DFT results

Zr3MoRu2Si3 (Amm2, orthorhombic) by MACE-MPA-0 (machine-learned potential) (remark: without LO-TO splitting) => highest zone-center phonon frequency 374 cm⁻¹
CuInSn (P42/mmc), (101) surface, 3.6 Å film by r2SCAN+SOC => calculated band gap 0.00 eV